crystal, case, method, remark, binding energy (positive if bound) relative to interstitial H 5.7 Å into the GaN (Fermi level at the CBM of GaN) [eV]
a Ga dangling bond (backed by three N) with added H near the interface of SiO2 on GaN(1-100), 0.6 Å into the GaN from interface 1, r²SCAN, one site in one model; a lower structure may be missing; not checked against measurements, 2.93